Calculations on lithium thorium oxide (Li8ThO6) (space group R-3, No. 148) with r2SCAN + SOC yield a valence-band spin splitting of 0.00 meV, a valence-band spin-splitting coefficient α of 0.00 eV Å, a conduction-band spin splitting Δ_c of 0.00 meV and a spin-splitting parameter α of the conduction band of 0.00 eV Å.

Calculations on barium calcium gallium phosphide (Ba2CaGa2P4) (space group C2/m, No. 12) with r2SCAN + SOC yield a valence-band spin splitting of 0.00 meV, a valence-band spin-splitting coefficient α of 0.00 eV Å, a conduction-band spin splitting Δ_c of 0.00 meV and a spin-splitting parameter α of the conduction band of 0.00 eV Å.

Calculations on C6H7IO3 (space group P2_1, No. 4) with r2SCAN + SOC yield a valence-band spin splitting of 27 meV, a valence-band spin-splitting coefficient α of 0.22 eV Å and a conduction-band spin splitting Δ_c of 1 meV.

Calculations on YRbPo2 (space group R-3m, No. 166) with r2SCAN + SOC yield a valence-band spin splitting of 0.00 meV, a valence-band spin-splitting coefficient α of 0.00 eV Å, a conduction-band spin splitting Δ_c of 0.00 meV and a spin-splitting parameter α of the conduction band of 0.00 eV Å.

Calculations on C10H12N2O2 (space group P-1, No. 2) with r2SCAN + SOC yield a valence-band spin splitting of 0.00 meV, a valence-band spin-splitting coefficient α of 0.00 eV Å, a conduction-band spin splitting Δ_c of 0.00 meV and a spin-splitting parameter α of the conduction band of 0.00 eV Å.

Calculations on sodium hafnium telluride (Na4HfTe4) (space group I-42m, No. 121) with r2SCAN + SOC yield a valence-band spin splitting of 15 meV, a valence-band spin-splitting coefficient α of 0.29 eV Å, a conduction-band spin splitting Δ_c of 7 meV and a spin-splitting parameter α of the conduction band of 0.20 eV Å.

With r2SCAN + SOC, we obtain for Sb(SH)S (space group Pnma) a valence-band spin splitting of 0.00 meV, a valence-band spin-splitting coefficient α of 0.00 eV Å, a conduction-band spin splitting Δ_c of 0.00 meV and a spin-splitting parameter α of the conduction band of 0.00 eV Å.

Calculations on Ba3Sr2CaO6 (space group C2/m) with r2SCAN + SOC yield a valence-band spin splitting of 0.00 meV, a valence-band spin-splitting coefficient α of 0.00 eV Å, a conduction-band spin splitting Δ_c of 0.00 meV and a spin-splitting parameter α of the conduction band of 0.00 eV Å.

With r2SCAN + SOC, we obtain for calcium bismuth oxide (Ca4Bi2O9) (space group P2_1/c, No. 14) a valence-band spin splitting of 0.00 meV, a valence-band spin-splitting coefficient α of 0.00 eV Å, a conduction-band spin splitting Δ_c of 0.00 meV and a spin-splitting parameter α of the conduction band of 0.00 eV Å.

Calculations on InAgGeS3 (space group Cmcm, No. 63) with r2SCAN + SOC yield a valence-band spin splitting of 0.00 meV, a valence-band spin-splitting coefficient α of 0.00 eV Å, a conduction-band spin splitting Δ_c of 0.00 meV and a spin-splitting parameter α of the conduction band of 0.00 eV Å.

With r2SCAN + SOC, we obtain for BaCaP4O12 (space group P21/c) a valence-band spin splitting of 0.00 meV, a valence-band spin-splitting coefficient α of 0.00 eV Å, a conduction-band spin splitting Δ_c of 0.00 meV and a spin-splitting parameter α of the conduction band of 0.00 eV Å.

Calculations on C13H13NO2 (space group Cc) with r2SCAN + SOC yield a valence-band spin splitting of 1 meV and a conduction-band spin splitting Δ_c of 0.00 meV.

Calculations on cubic ruthenium tetraoxide with r2SCAN + SOC yield a valence-band spin splitting of 0.00 meV and a conduction-band spin splitting Δ_c of 0.00 meV.

With r2SCAN + SOC, we obtain for rhombohedral tungsten(IV) sulfide a valence-band spin splitting of 0.00 meV and a conduction-band spin splitting Δ_c of 210 meV.

Calculations on BaPd(IO3)4 (space group P1) with r2SCAN + SOC yield a valence-band spin splitting of 13 meV, a valence-band spin-splitting coefficient α of 0.10 eV Å and a conduction-band spin splitting Δ_c of 97 meV.

Calculations on Bi2O6S (space group C2/c, No. 15) with r2SCAN + SOC yield a valence-band spin splitting of 0.00 meV, a valence-band spin-splitting coefficient α of 0.00 eV Å, a conduction-band spin splitting Δ_c of 0.00 meV and a spin-splitting parameter α of the conduction band of 0.00 eV Å.

With r2SCAN + SOC, we obtain for BaSiS3 (space group C2/c, No. 15) a valence-band spin splitting of 0.00 meV, a valence-band spin-splitting coefficient α of 0.00 eV Å, a conduction-band spin splitting Δ_c of 0.00 meV and a spin-splitting parameter α of the conduction band of 0.00 eV Å.

With r2SCAN + SOC, we obtain for Cs5Au4I (space group P4/mmm) a valence-band spin splitting of 0.00 meV, a valence-band spin-splitting coefficient α of 0.00 eV Å, a conduction-band spin splitting Δ_c of 0.00 meV and a spin-splitting parameter α of the conduction band of 0.00 eV Å.

Calculations on Mg4NF5 (space group C2/m, No. 12) with r2SCAN + SOC yield a valence-band spin splitting of 0.00 meV, a valence-band spin-splitting coefficient α of 0.00 eV Å, a conduction-band spin splitting Δ_c of 0.00 meV and a spin-splitting parameter α of the conduction band of 0.00 eV Å.

Calculations on ScCsGe2Br8 (space group P-3, No. 147) with r2SCAN + SOC yield a valence-band spin splitting of 0.00 meV, a valence-band spin-splitting coefficient α of 0.00 eV Å, a conduction-band spin splitting Δ_c of 0.00 meV and a spin-splitting parameter α of the conduction band of 0.00 eV Å.

With r2SCAN + SOC, we obtain for CaSr3Br6Cl2 (space group C2/m, No. 12) a valence-band spin splitting of 0.00 meV, a valence-band spin-splitting coefficient α of 0.00 eV Å, a conduction-band spin splitting Δ_c of 0.00 meV and a spin-splitting parameter α of the conduction band of 0.00 eV Å.

With r2SCAN + SOC, we obtain for strontium calcium antimonide (Sr2Ca3Sb4) (space group P2_1/c, No. 14) a valence-band spin splitting of 0.00 meV, a valence-band spin-splitting coefficient α of 0.00 eV Å, a conduction-band spin splitting Δ_c of 0.00 meV and a spin-splitting parameter α of the conduction band of 0.00 eV Å.

Calculations on cesium zinc hydride (CsZnH3) (space group P2_1/c, No. 14) with r2SCAN + SOC yield a valence-band spin splitting of 0.00 meV, a valence-band spin-splitting coefficient α of 0.00 eV Å, a conduction-band spin splitting Δ_c of 0.00 meV and a spin-splitting parameter α of the conduction band of 0.00 eV Å.

Calculations on Na3Zn2AuO6 (space group C2/m) with r2SCAN + SOC yield a valence-band spin splitting of 0.00 meV, a valence-band spin-splitting coefficient α of 0.00 eV Å, a conduction-band spin splitting Δ_c of 0.00 meV and a spin-splitting parameter α of the conduction band of 0.00 eV Å.